Calculated properties

SbSiTe3 (space group R-3, no. 148) by GGA-PBEsol -> ρ 5.66 g/cm3, E_compound − E_competing phases -27 meV atom⁻¹
AlO3Sc perovskite (space group Pnma, no. 62) by r2SCAN+rVV10 -> ρ 4.32 g/cm3, E_compound − E_competing phases 4 meV atom⁻¹, E_coh 6.94 eV atom⁻¹ [experiment: density 4.28 g/cm³ (perovskite)]
O4SrZn3 (space group Cm, no. 8) by r²SCAN -> r2SCAN electronic dielectric constant 3.90
CuMn2Pd5 (space group Cmmm, no. 65) by r²SCAN (remark: the magnetic order is undecided) -> largest local moment 4.13 μ_B, Js 0.00 T, absolute DOS spin polarization at EF 0.00 %, energy advantage of parallel spin alignment over the best alternative arrangement -1 meV per magnetic atom
NdIr2B2 (space group Fddd) by r²SCAN -> ρ 12.17 g/cm3, E_compound − E_competing phases -61 meV atom⁻¹, DOS at EF 0.40 per eV per atom
Al4C2SSe (space group I-4, no. 82) by r²SCAN -> calculated Kane parameter Ep for the transition across the lowest direct bandgap 0.01 eV
PdS (space group P42/mmc, no. 131) by r²SCAN -> formation energy from the elements -0.5 eV atom⁻¹ [experiment: PdS (P42/m): formation enthalpy -75 kJ/mol, or -0.389 eV/atom]
Au3Rh3Sc2 (space group P4mm, no. 99) by r²SCAN -> maximum phonon frequency ω_max at the Gamma point (no NAC) 250 cm^-1, lowest optical phonon frequency 80 cm^-1, frequency ω for in-phase motion of scandium and its periodic copies 205.7 cm^-1
SbScY (space group P4/nmm, no. 129), (001)-oriented surface by r2SCAN+rVV10 -> specific surface energy 1.0 J/m^2
GaInO2 (space group R-3m, no. 166) by HSE -> phonon MFP at 50% of cumulative κL at 300 K from the HSE06 Boltzmann transport equation 38.6 nm, relative contribution of four-phonon processes to the scattering of heat-carrying modes at 300 K, from the Boltzmann transport equation with HSE06 7.6 %
InTe2Y3 (space group Immm, no. 71) by r²SCAN -> V/N 30 Å3/atom
ScTe (space group P63/mmc, no. 194) by the Boltzmann equation for a metal (r2SCAN, scaled by Ziman's formula, with PBEsol's spin-orbit correction) -> ρph(77 K) from Ziman's formula (r2SCAN, with any SOC correction) 14.51 uOhm cm
Mo4Nb3W2 (space group P-3m1, no. 164) by r²SCAN -> elastic shear modulus 107 GPa, Young modulus 280 GPa
CuNa4O3 (space group Cc, no. 9), start: r²SCAN by G0W0 from r2SCAN -> r2SCAN+G0W0 band gap 2.96 eV, G0W0/r2SCAN lowest spin-allowed direct bandgap 2.99 eV, CBM exchange splitting ΔEex (G₀W₀/r²SCAN) 0.18 eV, spin splitting ΔE_VBM (G₀W₀/r²SCAN) 0.13 eV
NiO4S (space group Pnma, no. 62) by r2SCAN+U -> magnetic moment 0.0 μ_B/atom
STeZn2 (space group Cm, no. 8) by HSE -> calculated direct gap Eg^dir 2.15 eV
Cd4HgS5 (space group R3m, no. 160) by r²SCAN -> K0 60 GPa
double perovskite LiBa2ReO6 (space group Fm-3m) by G0W0 with spin-orbit coupling -> calculated band gap 3.6 eV
BaPtZn3 (space group Imma, no. 74) by r²SCAN -> K0 63 GPa
LaMgAg (space group P-62m), spin-orbit: if heavy by linear response in r2SCAN -> electron-phonon coupling constant λ 0.67
TaMo4 (space group I4/m), (110) surface by r²SCAN -> specific surface energy 3.4 J/m^2
LaTe3 (space group Cmcm, no. 63) by r2SCAN, from the Fermi surface -> directionally averaged Drude plasma energy 5.69 eV
Ho3LaS6 (space group P21/m, no. 11) by r²SCAN -> κ_lat along the a axis at 300 K from the phonon Boltzmann equation in r2SCAN 2.57 W m-1 K-1, lattice thermal conductivity along the b axis at 300 K (BTE, r2SCAN) 4.31 W m-1 K-1, κL,c(300 K) from DFT (r2SCAN) + phonon BTE 3.43 W m-1 K-1, phonon MFP at 50% of cumulative κL at 300 K from the Boltzmann transport equation with r2SCAN 40.3 nm, r2SCAN-BTE orientationally averaged lattice thermal conductivity at 300 K in the isotopically pure limit 3.46 W m-1 K-1, τ_4ph⁻¹/τ_tot⁻¹ for heat-carrying modes (r2SCAN-BTE, T = 300 K) 4.0 %
CaHfBr6 (space group P-31m) by r²SCAN -> V/N 37 Å3/atom
λ-MnO2 by r2SCAN+U -> ρ 4.40 g/cm3, E_compound − E_competing phases 67 meV atom⁻¹ [experiment: MnO2 (phase not stated): density 5 g/cm³ (298 K)]
Al2Mo3Nb3 (space group R32, no. 155) by r²SCAN -> ρ(300 K) 118 uOhm cm
NbRuB (space group Pmma), (201) surface by r²SCAN -> work function Φ 4.5 eV
SrCo2In9 (space group P6/mmm) by GGA-PBEsol -> elastic shear modulus 32 GPa, Young modulus 82 GPa
Ge3Ni5 (space group C2/c, no. 15) by r²SCAN -> K0 177 GPa
Bi7Rh12Sr2 (space group P-6, no. 174), (10-10)-oriented surface by r²SCAN -> specific surface energy 0.8 J/m^2
SSe4Y5 (space group R-3m, no. 166) by r2SCAN with the coupling to phonons -> electronic specific heat coefficient γ calculated with r2SCAN 22.10 mJ/(mol K²)
ThPtSn (space group F-43m) by r²SCAN -> V/N 26 Å3/atom